Calculated properties

Calculations on the Siᵢ defect in Cu₂SiS₃ in Cmc2₁, #36 with r2SCAN with HSE06 band edges yield a number of unpaired electrons in the +2 charge state of 0.00, a number of unpaired electrons in the 0 charge state of 0.00, a number of unpaired electrons in the -1 charge state of 1 and a number of unpaired electrons in the -2 charge state of 0.00.